Calculated properties

1. amorphous phase of InGaZnO4 (270 K/ps quench), Zn atom (bonded to 4 O; 3.99 Å from the defect) at an O vacancy holding two H (charge 0; as two H on metals; the missing O was bonded to 1 In, 1 Ga and 2 Zn; nearest metals Ga at 1.9 Å, Zn at 2.1 Å, Zn at 3.1 Å, In at 3.3 Å and In at 3.4 Å): r2SCAN (remark: such values missed their lab check; a learned potential made the glass; includes a lasting rearrangement of the glass) ⁶⁷Zn quadrupole coupling constant (C_Q) -15.2 MHz, asymmetry ηQ of the quadrupole coupling tensor 0.87